Simulation summary

Neutral B(i) in TaSi2 (Fddd) (36-atom cell, Ta-rich) was studied in PET-OMAD-S (machine-learned potential), where its defect formation enthalpy ΔHf equals 2.37 eV.

Within DFT-LDA, neutral Al(Ga) in GaAl5 (C2/m) (36-atom cell, Ga-rich) (remark: doubtful: it includes the strain energy of another functional's geometry) is found to have a defect formation enthalpy ΔHf of -0.08 eV.

Within DFT (PBE), neutral Li(In) in LiPtIn2 (Fm-3m) (32-atom cell, from the pure elements) is found to have a defect formation enthalpy ΔHf of -0.64 eV.

A neutral Ge vacancy (next to 4 Si) in SnSi2Ge3 (P3m1) (24-atom cell, from the pure elements) was studied in DFT (PBEsol), where its defect formation enthalpy ΔHf equals 2.42 eV.

Within r2SCAN meta-GGA, a neutral Si-on-Ge antisite in GeSi3 (P3m1) (36-atom cell, Ge-rich) is found to have a defect formation enthalpy ΔHf of -0.08 eV.

Neutral V(Se) (site 7 of 7) in Ga8Se7S (P3m1) (48-atom cell, from the pure elements) was studied in PET-OMat-S+D3(BJ) (machine-learned potential), where its defect formation enthalpy ΔHf equals 2.74 eV.

Neutral Sc(Hf) in ScHf2C3 (P-3m1) (24-atom cell, from the pure elements) was studied in DFT (PBEsol), where its defect formation enthalpy ΔHf equals 1.55 eV.

Neutral V(S) in Al4TeSe2S (P3m1) (32-atom cell, from the pure elements) was studied in PBEsol+D3 (remark: doubtful: it includes the strain energy of another functional's geometry), where its defect formation enthalpy ΔHf equals 4.05 eV.

Within MS2, neutral As(i) in Ga3PAs2 (P3m1) (36-atom cell, from the pure elements) (remark: doubtful: it includes the strain energy of another functional's geometry) is found to have a defect formation enthalpy ΔHf of 2.81 eV.

Neutral Al(i) in Sc2GaAlO6 (R3) (40-atom cell, from the pure elements) was studied in SevenNet-0 (machine-learned potential), where its defect formation enthalpy ΔHf equals 2.89 eV.

Within SevenNet-l3i5 (machine-learned potential), neutral Nb(Mo) in NbMo2 (P-3m1) (27-atom cell, Nb-rich) is found to have a defect formation enthalpy ΔHf of -0.32 eV.

Within r2SCAN meta-GGA, neutral V(Te) (site 1 of 4) in WMo3Te8 (P-6m2) (36-atom cell, from the pure elements) (remark: doubtful: it includes the strain energy of another functional's geometry) is found to have a defect formation enthalpy ΔHf of 1.91 eV.

Within DFT (PBE), neutral V(O) (site 2 of 7) in TaNbO5 (Pmm2) (28-atom cell, from the pure elements) is found to have a defect formation enthalpy ΔHf of 5.64 eV.

Within SevenNet-l3i5+D3(BJ) (machine-learned potential), neutral V(S) in a sheet of InGaSSe (36-atom cell, from the pure elements) is found to have a defect formation enthalpy ΔHf of 1.63 eV.

Within DFT (PBE), neutral V(O) (next to 3 In) in In2GaAlO6 (P1) (30-atom cell, from the pure elements) (remark: doubtful: it includes the strain energy of another functional's geometry) is found to have a defect formation enthalpy ΔHf of 2.25 eV.

Within DFT (PBE), neutral N(i) in Ga2AlN3 (P3m1) (36-atom cell, from the pure elements) is found to have a defect formation enthalpy ΔHf of 4.13 eV.

Neutral V(Sn) in SnGeO4 (P-3m1) (24-atom cell, from the pure elements) was studied in DFT-LDA (remark: doubtful: it includes the strain energy of another functional's geometry), where its defect formation enthalpy ΔHf equals 10.70 eV.

Within DFT-LDA, neutral V(Al) in Ga2AlSb3 (I-4m2) (under -1% of biaxial strain in the (001) plane, 30-atom cell, from the pure elements) (remark: doubtful: it includes the strain energy of another functional's geometry) is found to have a defect formation enthalpy ΔHf of 2.38 eV.

Within SevenNet-l3i5 (machine-learned potential), neutral V(O) (site 4 of 4) in GeSi3O8 (C2) (24-atom cell, from the pure elements) is found to have a defect formation enthalpy ΔHf of 5.13 eV.

Neutral Cu(Al) in delafossite CuAlO2 (R-3m) (under +0.8% of biaxial strain in the (0001) plane, 28-atom cell, from the pure elements) was studied in DFT (PBEsol), where its defect formation enthalpy ΔHf equals 6.39 eV.

Neutral H(i) in CaFCl (P63/mmc) (24-atom cell, from the pure elements) was studied in PBE+D3, where its defect formation enthalpy ΔHf equals 2.41 eV.

Neutral B(i) in CoNi3Si8 (Pmmm) (24-atom cell, from the pure elements) was studied in DFT-LDA, where its defect formation enthalpy ΔHf equals 3.82 eV.

Within DFT (PBEsol), neutral Cu(i) in Cd3SeTe2 (C2) (24-atom cell, from the pure elements) is found to have a defect formation enthalpy ΔHf of 1.09 eV.

Within PET-OMat-S (machine-learned potential), neutral V(As) in BaMn2As2 (I4/mmm) (25-atom cell, from the pure elements) is found to have a defect formation enthalpy ΔHf of 2.96 eV.

Within DFT (PBE), neutral V(W) (site 2 of 3) in W3MoN4 (Cm) (24-atom cell, from the pure elements) is found to have a defect formation enthalpy ΔHf of -2.27 eV.

Neutral Sn(i) in Sn2S3Se (Ima2) (24-atom cell, from the pure elements) was studied in DFT (PBE), where its defect formation enthalpy ΔHf equals 0.21 eV.

Within r2SCAN meta-GGA, neutral Hg(Zn) (site 3 of 3) in MgHgZn3S5 (Cm) (30-atom cell, from the pure elements) (remark: doubtful: it includes the strain energy of another functional's geometry) is found to have a defect formation enthalpy ΔHf of 1.65 eV.

Within DFT (PBEsol), neutral V(Si) (site 3 of 3) in TaSi3C4 (Cm) (24-atom cell, from the pure elements) (remark: doubtful: a label or description may not fit the structure that was computed) is found to have a defect formation enthalpy ΔHf of 0.94 eV.

Neutral V(Sb) (next to 4 Ga) in InGa3Sb4 (Amm2) (32-atom cell, from the pure elements) was studied in DFT (PBE), where its defect formation enthalpy ΔHf equals 2.77 eV.

Within DFT (PBE), neutral V(Ba) (4-fold site) in Ba2Ta2O7 (Imma) (44-atom cell, from the pure elements) is found to have a defect formation enthalpy ΔHf of 8.03 eV.

Within DFT (PBEsol), a neutral Ni vacancy (next to 6 Fe and 6 Ni) in NiFe (Fmmm) (32-atom cell, Ni-rich) is found to have a defect formation enthalpy ΔHf of 2.02 eV.

Within DFT (PBE), a neutral Ge vacancy (site 2 of 4) in SiGe (P3m1) (32-atom cell, Ge-rich) (remark: doubtful: it includes the strain energy of another functional's geometry) is found to have a defect formation enthalpy ΔHf of 2.86 eV.